Computed values

K3AgCl4 (Cmmm)
functional: hybrid DFT (HSE06)
calculated E_g (direct): 4.657 eV

zinc-blende CdTe, -2% biaxial strain in the (111) plane
functional: LC-ωPBE
calculated E_g (direct): 6.028 eV
observed: unstrained CdTe (F-43m): band gap 1.56 eV (bulk)

Tl2SiSe3 (P-1), -2.4% biaxial strain in the (001) plane
functional: DFT (r2SCAN)
energy relative to the unstrained structure: 3.460 meV per atom
average in-plane stress (tensile positive): -0.804 GPa

Cd4Hg2STe5 (P3m1), -2% biaxial strain in the (0001) plane
functional: hybrid DFT (HSE06)
calculated E_g (direct): 0.331 eV
energy relative to the unstrained structure: 6.833 meV per atom
average in-plane stress (tensile positive): -1.649 GPa

ZrNb2CN2 (I4/mmm)
functional: MACE-MPA-0 (machine-learned potential)
E_form: -0.99 eV atom⁻¹

LuSc3S4F4 (I4mm), +1.5% biaxial strain in the (110) plane
functional: DFT (r2SCAN)
remark: without LO-TO splitting
top zone-centre optical mode: 423 cm⁻¹

ordered SrHf0.5Zr0.5O3 (Pm)
functional: DFT (r2SCAN)
volumetric mass density: 4.841 g/cm3
average nearest-neighbor distance: 2.057 Å
lattice constant a: 6.010 Å
lattice parameter b: 3.902 Å
lattice parameter c: 8.451 Å
angle β between the conventional lattice vectors a and c: 110.5 °

BiAlO3 (P4mm)
functional: DFT (PBEsol)
V/N: 11.7 A^3/atom